Simulation summary

Na2SeO3 (P321), +0.75% (0001) biaxial strain; PBEsol; hole mass (harmonic mean over directions) 7.001 m_e; energy relative to the unstrained cell 0.364 meV/atom; mean in-plane stress, positive in tension 0.773 GPa
Na2ZnSe2 (Ibam); LDA; hole mass (harmonic mean over directions) 0.478 m_e
Bi4S3Te3, sheet, +1% uniaxial strain in its plane, at right angles to a shortest lattice vector; LDA; hole mass (harmonic mean over directions) 0.691 m_e
ScGaB2N4 (P-42m), +1.6% uniaxial strain along [110]; PBE; hole mass (harmonic mean over directions) 1.262 m_e
K3B2Ta2NbO12 (Amm2); r2SCAN (remark: doubtful); hole mass (harmonic mean over directions) 3.058 m_e
BaCaHf2O6 (I-42m); r2SCAN (remark: doubtful); hole mass (harmonic mean over directions) 1.352 m_e
WSSe, freestanding sheet; GLLB-SC; hole mass (harmonic mean over directions) 0.427 m_e
HfGeO4 (P-421m); r2SCAN; hole mass (harmonic mean over directions) 1.884 m_e
In2TeSe (R3m); rSCAN; hole mass (harmonic mean over directions) 0.186 m_e
LiGaHf2O6 (Pmm2); PBEsol (remark: doubtful); hole mass (harmonic mean over directions) 3.687 m_e
Ca2PbCl6 (P-3m1); LAK; hole mass (harmonic mean over directions) 1.361 m_e
In2GaAlS6 (R3); PBEsol; hole mass (harmonic mean over directions) 0.640 m_e; shear modulus (Hill average) 31.90 GPa; Young's modulus (Hill average) 85.45 GPa; elastic constant C11 144.4 GPa; elastic constant C12 77.86 GPa
Sb3BiSe2Te4, sheet; PBE (remark: doubtful); hole mass (harmonic mean over directions) 0.839 m_e
Ca2WMoO8 (C2); GLLB-SC; hole mass (harmonic mean over directions) 4.493 m_e
4H-SiC; r2SCAN; hole mass (harmonic mean over directions) 0.599 m_e; vs lab value: hole mass 1 m_e (4H, density-of-states)
InGaAsP (Cm); SCAN; hole mass (harmonic mean over directions) 0.113 m_e
Si2GeO6 (C222), +2% biaxial strain in the (001) plane, other dimensions held; GLLB-SC (remark: doubtful); hole mass (harmonic mean over directions) 3.691 m_e
Pb2ZrTiO6 (Pmm2), (001) plane strained biaxially by -2.25%, remaining dimensions unchanged; PBE (remark: doubtful); hole mass (harmonic mean over directions) 0.481 m_e
W2Se3S (Cm), -1.5% (100) biaxial strain; optB88-vdW; hole mass (harmonic mean over directions) 0.932 m_e; energy relative to the unstrained cell 6.888 meV/atom; mean in-plane stress, positive in tension -3.630 GPa
Ga2Al4As3Sb3 (Cm), +1.5% (100) biaxial strain; mBJ; hole mass (harmonic mean over directions) 0.232 m_e
Sn2Ge2SeTe3, freestanding sheet; rev-vdW-DF2; hole mass (harmonic mean over directions) 0.108 m_e
TeMoO6 (P4mm); PBEsol (remark: doubtful); hole mass (harmonic mean over directions) 1.463 m_e
CdZn3O4 (Amm2); WC; hole mass (harmonic mean over directions) 0.264 m_e; shear modulus (Hill average) 26.14 GPa; Young's modulus (Hill average) 73.76 GPa; Poisson's ratio (Hill average) 0.411; longitudinal speed of sound in a polycrystal 5.434 km/s
ScBi2GaO6 (R-3), -2% (0001) biaxial strain; PBEsol (remark: doubtful); hole mass (harmonic mean over directions) 1.608 m_e